Simulation summary

According to r²SCAN, the (100) face of NiCoSi4 (No. 123) (top layer half a plane of NiSi2, then CoSi2) has a work function of 4.98 eV.

At the r2SCAN+rVV10 level, the (10-17) face of CaBa4S5 (No. 166) (top layer half a plane of Ca, then S) shows an energy of filled surface states above the top of the valence band of 0.17 eV and a direction-averaged surface stress (tensile positive) of 0.1 N/m.

According to HSE06, Nb replacing Zr (NbZr) in ZrMg4N4 (No. 2) has an ε(0/+) − Ev of 2.38 eV and an Ec − ε(0/+) of 0.03 eV.

At the r²SCAN level, the (10-11) face of Co12YB6 (No. 166) (top layer half a plane of Y, then 2 Co) shows a γ_surf of 2.55 J m⁻².